Computed values

With PET-OMat-S (machine-learned potential), we obtain for C substituting for S (site 4 of 5) in ZnS [Cm] (1 in 20) a ΔE_sub of 5.7 eV.
With HSE06, we obtain for a substitutional Br impurity at the Te site (Br_Te) in tetragonal Ag2ZnGeTe4 [No. 121] (on 1 of 16 sublattice sites) (remark: doubtful: it includes the strain energy of another functional's geometry) a ΔE_sub of 0.1 eV.
With r2SCAN, we obtain for a substitutional Zr impurity at the Nb site (Zr_Nb) in monoclinic NbAs2 (niobium diarsenide) [No. 12] (on 1 of 16 sublattice sites) a ΔE_sub of -0.5 eV.
With PBEsol, we obtain for Ti substituting for Ta (site 2 of 2) in HfTa2NbC4 [Pmm2] (1 in 8) a ΔE_sub of -0.6 eV.
Calculations on a substitutional Zn impurity at the W site (Zn_W) in orthorhombic tungsten diphosphide (on 1 of 12 sublattice sites) with r2SCAN+D3(BJ)+SOC (remark: doubtful: it includes the strain energy of another functional's geometry) yield a ΔE_sub of 2.9 eV.
With HSE06, we obtain for a substitutional Ag impurity at the Ru site (Ag_Ru) in L12 NbRu3 (on 1 of 24 sublattice sites) a ΔE_sub of 1.0 eV.
With rVV10, we obtain for a substitutional P impurity at the S site (P_S) (next to 1 Zn) in rhombohedral Zn2In2S5 [No. 160] (on 1 of 20 sublattice sites) a ΔE_sub of 2.1 eV.
Calculations on a substitutional Bi impurity at the Co site (Bi_Co) in wurtz-kesterite Li2CoSnS4 (on 1 of 4 sublattice sites) with r2SCAN yield a ΔE_sub of 1.7 eV.
Calculations on a substitutional Sc impurity at the Hf site (Sc_Hf) in cubic Hf4Co7Ge6 [No. 229] (on 1 of 8 sublattice sites) with PBEsol yield a ΔE_sub of -0.4 eV.
Calculations on a substitutional Nb impurity at the Hf site (Nb_Hf) (4-fold site) in monoclinic ordered Hf0.5Zr0.5S1.5Te0.5 [No. 10] (on 1 of 4 sublattice sites) with N12 (remark: doubtful: it includes the strain energy of another functional's geometry) yield a ΔE_sub of 1.5 eV.
Calculations on a substitutional Pb impurity at the Li site (Pb_Li) in cubic LiCl (lithium chloride) [No. 216] (on 1 of 27 sublattice sites) with MACE-MPA-0 (machine-learned potential) yield a ΔE_sub of 2.9 eV.
With HSE06, we obtain for Co substituting for In (3-fold site) in In3Se4 [R-3m] (1 in 12) (remark: doubtful: it includes the strain energy of another functional's geometry) a ΔE_sub of -0.1 eV.
Calculations on a substitutional Zn impurity at the Si site (Zn_Si) in tetragonal MgNi2Si2 [No. 139] (on 1 of 10 sublattice sites) with LDA (remark: doubtful: it includes the strain energy of another functional's geometry) yield a ΔE_sub of 0.9 eV.
With MACE-MPA-0 (machine-learned potential), we obtain for vanadium on a lattice site in Ni (nickel) (on 1 of 27 sublattice sites) a ΔE_sub of -0.9 eV.
Calculations on a substitutional Pb impurity at the Al site (Pb_Al) (site 1 of 3) in trigonal AgAl5 [No. 164] (on 1 of 20 sublattice sites) with HSE06 yield a ΔE_sub of 1.5 eV.
With PBEsol, we obtain for a substitutional Al impurity at the Pt site (Al_Pt) (next to 3 Mg and 6 Sn) in hexagonal MgPtSn [No. 189] (on 1 of 9 sublattice sites) (remark: doubtful) a ΔE_sub of 2.2 eV.
Calculations on a substitutional N impurity at the C site (N_C) in hexagonal Ti4ZnGeC2 [No. 187] (on 1 of 8 sublattice sites) with PBEsol yield a ΔE_sub of -2.2 eV.
With PBEsol, we obtain for a substitutional Co impurity at the Sc site (Co_Sc) (site 2 of 2) in orthorhombic Sc2S3 (discandium trisulfide) [No. 70] (on 1 of 16 sublattice sites) a ΔE_sub of 5.5 eV.
Calculations on a substitutional W impurity at the Sn site (W_Sn) in tetragonal Sr2SnO4 (distrontium stannate) [No. 138] (on 1 of 4 sublattice sites) with r2SCAN+rVV10 yield a ΔE_sub of 0.3 eV.
Calculations on Y substituting for Tb in TbAl2 [Fd-3m] (1 in 8) with PBEsol yield a ΔE_sub of 0.0 eV.
With PBEsol, we obtain for Y substituting for U in USi3 [Pm-3m] (1 in 8) a ΔE_sub of 0.4 eV.
With PET-OMat-S (machine-learned potential), we obtain for a substitutional Mn impurity at the Fe site (Mn_Fe) in hexagonal CoFe [No. 187] (on 1 of 18 sublattice sites) (remark: doubtful: the cells may differ in a second way, such as a distortion that only some of them made, so their differences needn't come from the stated change) a ΔE_sub of -0.4 eV.
Calculations on a substitutional Ni impurity at the Ga site (Ni_Ga) in L12 Fe3Ga (on 1 of 8 sublattice sites) with MACE-MPA-0 (machine-learned potential) yield a ΔE_sub of 0.6 eV.
Calculations on a substitutional Si impurity at the Ga site (Si_Ga) in orthorhombic TiNb6Ga [No. 38] (on 1 of 4 sublattice sites) with r2SCAN+SOC (remark: doubtful: it includes the strain energy of another functional's geometry) yield a ΔE_sub of -0.2 eV.
Calculations on a substitutional Al impurity at the Mg site (Al_Mg) in cubic MgPt6Pd [No. 225] (on 1 of 4 sublattice sites) with r2SCAN yield a ΔE_sub of -0.1 eV.
With PBEsol, we obtain for a substitutional Mo impurity at the Sr site (Mo_Sr) (12-fold site) in Ruddlesden–Popper Sr3Ti2O7 (on 1 of 12 sublattice sites) a ΔE_sub of 7.7 eV.
Calculations on a substitutional S impurity at the Te site (S_Te) in tetragonal Zr3Te [No. 123] (on 1 of 8 sublattice sites) with r2SCAN+SOC yield a ΔE_sub of -0.2 eV.
With PBEsol, we obtain for a substitutional Sr impurity at the Ca site (Sr_Ca) in rhombohedral CaTaAs2 [No. 166] (on 1 of 7 sublattice sites) a ΔE_sub of 0.2 eV.
With PBEsol, we obtain for a substitutional Sb impurity at the Se site (Sb_Se) (2-fold site) in orthorhombic Ag2TeSe4 [No. 55] (on 1 of 16 sublattice sites) a ΔE_sub of -0.3 eV.
With r2SCAN+D3(BJ), we obtain for a substitutional P impurity at the Se site (P_Se) (site 1 of 4) in 4H-niobium(IV) selenide [No. 187] (on 1 of 24 sublattice sites) a ΔE_sub of 1.5 eV.
With r2SCAN, we obtain for Si substituting for Al (site 6 of 6) in PtNiCu2Al6 [P3m1] (1 in 24) a ΔE_sub of 0.9 eV.
Calculations on a substitutional Pd impurity at the Si site (Pd_Si) in A15 Nb3Si [No. 223] (on 1 of 8 sublattice sites) with HSE06 yield a ΔE_sub of 0.9 eV.